Calculated properties

HSEsol run on rutile SnO2 (P42/mnm) finished: theoretical smallest direct gap = 2.760 eV; vs experimental value: band gap 3.6 eV (n-type)
DFT (PBE) run on orthorhombic ZrNbSi2 (Pmmm) finished: density of states within about 0.2 eV of the Fermi level = 0.577 states/eV per atom, mean Fermi velocity = 5.140 10⁵ m/s
DFT (PBEsol) run on rhombohedral ZnAlPS (R3m), on the lattice of ZnGaPS finished: lowest optical phonon at the zone centre (negative if imaginary) = 82.21 cm⁻¹
SCAN run on trigonal MgCoAsCl (P3m1) finished: density of states within about 0.2 eV of the Fermi level = 0.265 states/eV per atom, mean Fermi velocity = 5.994 10⁵ m/s, spin polarisation near the Fermi level = -18.74 %, largest spin moment on one atom = 1.833 μB
HSE06 hybrid DFT run on monoclinic ordered Ge0.25Si0.75 (P2/m) finished: theoretical band gap = 1.02 eV
r2SCAN meta-GGA run on CdAl4O7 (C2/c) finished: volume = 12.2 Å³ per atom
DFT (PBE) run on trigonal ScAlP2 (P3m1), at 2 GPa (remark: without LO-TO splitting) finished: highest zone-center phonon = 394 cm⁻¹
DFT-LDA run on monoclinic ordered Si0.5Sn0.5 (Cm), +1.5% uniaxial strain along [010] finished: density of states within about 0.2 eV of the Fermi level = 0.068 states/eV per atom, energy relative to the unstrained cell = 1.770 meV/atom, uniaxial stress, positive in tension = 1.413 GPa
MACE-MPA-0 (machine-learned potential) run on tetragonal KScNb2O6 (P4/mmm), at 20 GPa finished: volume = 11.9 Å³ per atom
DFT (PBEsol) run on ZnFeTe2 (Pmmm) finished: volume = 21.2 Å³ per atom
vdW-DF-cx run on cubic calcium thioaluminate (Fd-3m) (remark: without LO-TO splitting) finished: highest zone-center phonon = 404 cm⁻¹
PET-MAD-S 1.6 (machine-learned potential) run on 4H-zinc sulfide, started as P63mc (form 1) finished: formation energy = -1.02 eV per atom; vs experimental value: ZnS (zincblende, F-43m): formation enthalpy -1.068 eV/atom (298.15 K)
HSE06 hybrid DFT run on Al2NP (R3m), +1% uniaxial strain along [1-100], other dimensions held finished: theoretical band gap = 0.28 eV
DFT (PBE) run on PdNi2ZnSb4 (P2/m), +3% biaxial strain in the (100) plane, other dimensions held finished: density of states within about 0.2 eV of the Fermi level = 0.440 states/eV per atom, energy relative to the unstrained cell = 21.49 meV/atom, mean in-plane stress, positive in tension = 5.426 GPa
DFT (PBE) run on cubic V6PtSi (Pm-3), -2.25% biaxial strain in the (001) plane, other dimensions held finished: lowest optical phonon at the zone centre (negative if imaginary) = 88.68 cm⁻¹
LAK run on monoclinic W3Ti4MoSi8 (Pm) finished: density of states within about 0.4 eV of the Fermi level = 0.564 states/eV per atom